First-principles data

[r²SCAN] Ti2RhCu3 (Fddd, no. 70): electrons per atom (filled shells, Ti 3d) = 2.9, band centre from the Fermi level (filled shells, Ti 3d) = -2.17 eV, electrons per atom (filled shells, Rh 4d) = 8.4, band centre from the Fermi level (filled shells, Rh 4d) = -3.12 eV, electrons per atom (filled shells, Cu 3d) = 9.7, band centre from the Fermi level (filled shells, Cu 3d) = -3.60 eV
[r²SCAN] Fe2Pt3Au (P4/mmm): colour CIELAB (L*) = 83, colour CIELAB (a*) = 0.00, colour CIELAB (b*) = 2, colour CIELAB (C*) = 2
[r2SCAN+rVV10] K3NbSe4 (Pnma, no. 62): mean Bader basin volume (K) = 22.6 Å³, mean Bader basin volume (Nb) = 15.8 Å³, mean Bader basin volume (Se) = 42.9 Å³
[r2SCAN+rVV10] Y5SnBi4 (I4/m, no. 87): nearest neighbours (Y–Sn) = 3.10 Å, nearest neighbours (Y–Bi) = 3.14 Å
[r²SCAN] CaAu6Al4 (P-6m2): colour CIELAB (L*) = 86, colour CIELAB (a*) = 0.00, colour CIELAB (b*) = 6, colour CIELAB (C*) = 6
[r2SCAN+rVV10] CsSi3As3 (Pbam, no. 55): electrons per atom (filled shells, Cs 5p) = 6.0, band centre from the valence band top (filled shells, Cs 5p) = -8.90 eV, electrons per atom (filled shells, Si 3p) = 2.6, electrons per atom (filled shells, As 4s) = 1.6, band centre from the valence band top (filled shells, As 4s) = -10.37 eV, electrons per atom (filled shells, As 4p) = 3.7
[r²SCAN] Ho2PdGe6 (Amm2): interband ε2 (3 eV) = 17, interband ε2 (5 eV) = 8.0
[r2SCAN+rVV10] ZnSn2As3 (Cc): band centre from the Fermi level (filled shells, As 4s) = -11.80 eV, electrons per atom (filled shells, As 4p) = 3.8, band centre from the Fermi level (filled shells, As 4p) = -3.90 eV
[r2SCAN+U shifted to the HSE06 gap] BaInCrF6 (P3m1): refractive index at long wavelengths = 1.75, electronic permittivity = 3.07, refractive index at 589 nm = 1.79, birefringence at long wavelengths = 0.024, birefringence at 589 nm = 0.022, Abbe number = 28
[r²SCAN] La2Pt2In (Cmmm, no. 65): unscreened plasma energy of free electrons = 3.64 eV, least unscreened plasma energy over polarisations = 3.13 eV, lowest plasmon = 12.19 eV, plasmonic quality −ε1/ε2 at 633 nm = 0.09, sunlight absorbed by an opaque piece = 46 %, daylight through a 10 nm film = 34 %
[r²SCAN] Nb14RhGa (Cmmm, no. 65): width of hyperbolic range = 0.00 eV, mean interband ε2 from 800 to 2500 nm = 68
[r2SCAN+rVV10] AgBi5S8 (F-43m, no. 216): electron density of states mass = 1.5 m_e, effective density of conduction states at 300 K = 4.7e+19 per cm³, distance to the next conduction band = 0.33 eV, hole mass = 3.1 m_e, hole density of states mass = 10 m_e, effective density of valence states at 300 K = 8.3e+20 per cm³
[r2SCAN+rVV10] Ba6P2SBr2 (C2/m, no. 12): electrons per atom (filled shells, Ba 5p) = 6.0, band centre from the Fermi level (filled shells, Ba 5p) = -14.52 eV, electrons per atom (filled shells, P 3p) = 5.0, band centre from the Fermi level (filled shells, P 3p) = -2.14 eV, electrons per atom (filled shells, S 3p) = 5.5, band centre from the Fermi level (filled shells, S 3p) = -3.86 eV
[r2SCAN+U] quadruple perovskite LaCu3Mn4O12: highest NQR line (O) = 1.44 MHz
[r²SCAN] YHfCu2 (P4/mmm, no. 123): nearest neighbours (Hf–Cu) = 2.74 Å, nearest neighbours (Y–Cu) = 3.08 Å
[r2SCAN+rVV10] K2GeTe5 (I4/mcm, no. 140): mean Bader basin volume (K) = 21.6 Å³, mean Bader basin volume (Ge) = 19.5 Å³, mean Bader basin volume (Te) = 40.9 Å³